Calculated properties

r2SCAN+rVV10 run on vertical heterostructure of one HfSe2 monolayer on one polar α-In2Se3-type In2S3 monolayer, 1×1 on 1×1 cells, the polar layer strained to fit, the polar layer's dipole away from HfSe2, which lies on its sixfold side (remark: not checked against measurements) finished: valence band offset (HfSe2's edge minus the polar layer's) = 1.271 eV, valence band edge of HfSe2 relative to the vacuum below the polar layer = -4.297 eV, conduction band offset (HfSe2's edge minus the polar layer's) = 0.439 eV, conduction band edge of HfSe2 relative to the vacuum below the polar layer = -3.405 eV
TASK run on a-HfO2/a-InGa3Zn2O8 stack, interface 1 (remark: one small model of the interface; the same calculation in HSE06 missed its lab check) finished: valence band offset (VBM of amorphous InGa3Zn2O8 less that of amorphous HfO2) = -0.42 eV, conduction band offset (CBM of amorphous HfO2 less that of amorphous InGa3Zn2O8) = 3.03 eV
DFT-HSE06 run on stack of orthorhombic HfO2(100) on amorphous SiO2, interface 2 (remark: one small model of the interface; this method missed its lab check) finished: valence band offset (VBM of orthorhombic HfO2 less that of amorphous SiO2) = 0.42 eV, conduction band offset (CBM of amorphous SiO2 less that of orthorhombic HfO2) = 1.02 eV
DFT-HSE06 run on stack of nitrided SiO2 on 4H-SiC(11-20), interface 2 (remark: one small model of the interface; this method missed its lab check) finished: valence band offset (VBM of 4H-SiC less that of amorphous SiO2) = 2.60 eV, conduction band offset (CBM of amorphous SiO2 less that of 4H-SiC) = 1.74 eV
DFT-HSE06 run on stack of amorphous SiO2 on β-Ga2O3(-201), interface 2 (remark: one small model of the interface; this method missed its lab check) finished: valence band offset (VBM of β-Ga2O3 less that of amorphous SiO2) = 0.36 eV, conduction band offset (CBM of amorphous SiO2 less that of β-Ga2O3) = 2.92 eV
HSE06 on r2SCAN+rVV10 geometries run on monolayer WS2 on a polar monolayer of CuInP2Se6, 2×2 on 1×1 cells, the polar layer strained to fit, the polar layer's dipole away from WS2, which lies on its side without the Cu (remark: not checked against measurements) finished: valence band offset (WS2's edge minus the polar layer's) = 0.210 eV, valence band edge of WS2 relative to the vacuum below the polar layer = -5.742 eV, conduction band offset (WS2's edge minus the polar layer's) = 0.394 eV, conduction band edge of WS2 relative to the vacuum below the polar layer = -3.418 eV
DFT-r2SCAN run on Si3N4/Si(111) heterostructure, interface 2 (remark: one small model of the interface; the same calculation in HSE06 missed its lab check) finished: valence band offset (VBM of Si less that of amorphous Si3N4) = 0.97 eV, conduction band offset (CBM of amorphous Si3N4 less that of Si) = 1.83 eV
DFT-HSE06 run on stack of SiO2 on diamond(111), interface 1 (remark: one small model of the interface; this method missed its lab check) finished: valence band offset (VBM of diamond less that of amorphous SiO2) = 3.65 eV, conduction band offset (CBM of amorphous SiO2 less that of diamond) = -1.47 eV